- Al2In2N2PAs in #25: TM DOS near E_F (about ±0.2 eV) 0.243 states/eV per atom
- Ir2AsPO8 in #44: r2SCAN meta-GGA highest Gamma-point phonon wavenumber of the calculated cell 907.8 cm⁻¹, maximum atom-resolved spin moment 0.000 Bohr magnetons
- Li2YGaTe4 in #82: SCAN+rVV10 calculated band gap 1.83 eV
- Ti2Cu3Ga in #123, on the lattice of Ti2Ru3Ga: rVV10 spin polarisation near the Fermi level 4.59 %, maximum atom-resolved spin moment 0.422 Bohr magnetons
- CaMn2P2 in #164, -0.75% uniaxial strain along [0001]: TPSS magnetic moment per atom 0.84 μ_B/atom
- Ga3AlN2P2 in Cm, +0.75% uniaxial strain along [010]: r2SCAN meta-GGA calculated min. direct gap 0.584 eV
- ordered Sn0.25Ge0.75 in #166: GFN1-xTB (tight binding) volume 26.3 Å^3/atom
- Pd4Ga in #65: PET-OMat-S (machine-learned potential) bulk modulus 140 GPa
- SnMoGe2 in Pmc21: PET-OMat-S (machine-learned potential) (remark: without LO-TO splitting) highest Γ-point phonon frequency 253 cm⁻¹
- Sr3InO in #221: r2SCAN meta-GGA heat of formation -1.46 eV/atom
- AlBN2 in #160, +2% biaxial strain in the (0001) plane: DFT (PBEsol) volume 8.5 Å^3/atom
- Li2TiF6 in P-31m: DFT (PBEsol) bulk modulus 61 GPa
- CrNi2Ag in #123: DFT (PBEsol) (remark: without LO-TO splitting) highest Γ-point phonon frequency 306 cm⁻¹
- VW3CN3 in #38, on the lattice of NbW3CN3: r2SCAN meta-GGA calculated band gap 0.00 eV
- TiCu7 in Fm-3m: WC magnetic moment per atom 0.09 μ_B/atom
- ordered AlP0.8Sb0.2 in #82: PET-MAD-S 1.6 (machine-learned potential) elastic constant C44 55.77 GPa, highest Gamma-point phonon wavenumber of the calculated cell 418.8 cm⁻¹, VRH Poisson's ratio 0.249, empirical Vickers hardness estimate 6.441 GPa, polycrystalline longitudinal sound velocity 6.684 km/s, shear sound speed (polycrystalline) 3.862 km/s
- Cs3TlF4 in #160, +2% biaxial strain in the (0001) plane: PBEsol+D3(BJ) calculated band gap 4.02 eV
- Pd2P in Fm-3m: r2SCAN meta-GGA bulk modulus 169 GPa
- Nb3V2 in #69: DFT (PBEsol) DOS near E_F (about ±0.4 eV) 1.500 states/eV per atom, highest Gamma-point phonon wavenumber of the calculated cell 236.8 cm⁻¹
- Co4Pd in #71: DFT (PBEsol) bulk modulus 226 GPa
- Cs2SiP2 in Ibam: DFT (PBEsol) (remark: without LO-TO splitting) highest Γ-point phonon frequency 471 cm⁻¹
- BaLu2Ag3 in #123: r2SCAN meta-GGA ρ_0 × λ (∥ c) 30.50 10⁻¹⁶ Ω m²
- Ni5Al in Cmmm, -1.5% uniaxial strain along [001]: MACE-MPA-0 (machine-learned potential) E_strain 0.761 meV per atom, axial stress under uniaxial loading (tensile positive) -1.443 GPa
- BaCdO2 in #152: DFT (PBEsol) (remark: without LO-TO splitting) highest Γ-point phonon frequency 538 cm⁻¹
- Pb5SSeTe3 in R3m: PET-MAD-S 1.6 (machine-learned potential) bulk modulus 43 GPa
- LiPtGa in #194, on the lattice of ZrPtGa: DFT-LDA DOS near E_F (about ±0.2 eV) 0.347 states/eV per atom
- ordered In0.25Al0.75As in #38: HSE06 hybrid DFT volume 24.2 Å^3/atom
- PtIr2Cu3 in #187, +0.75% biaxial strain in the (0001) plane: DFT (PBEsol) DOS near E_F (about ±0.2 eV) 1.136 states/eV per atom, E_strain 2.488 meV per atom, average in-plane stress (σ_xx + σ_yy)/2 (tensile > 0) 3.688 GPa
- Nb2Si3C5 in #156: MACE-MPA-0 (machine-learned potential) isotropic shear modulus μ (Hill approximation) 70.86 GPa, Hill Young's modulus E_H 185.1 GPa, elastic constant C11 279.2 GPa, elastic constant C12 110.1 GPa, elastic constant C13 109.2 GPa, elastic constant C33 225.6 GPa
- Mn2P in P4/nmm: optB88-vdW+SOC (remark: not the ground state) magnetic moment per atom 1.52 μ_B/atom
- Sr4Bi2O in #139: HSE12+SOC highest Gamma-point phonon wavenumber of the calculated cell 276.4 cm⁻¹
- ordered In0.25Ga0.5Al0.25Sb in #160: r2SCAN+rVV10 volume 30.2 Å^3/atom